{"compound": "MeCp-precovered Ir(111) (1.9 ligands/nm²) with adsorbed CH3CH2O", "system": "1.61 nm² cell", "method": "r2SCAN+rVV10//rev-vdW-DF2", "remark": "the same calculation in rev-vdW-DF2 missed its lab check on clean surfaces", "formation energy (against CH4(g), H2O(g) and H2(g)) [eV]": 1.68}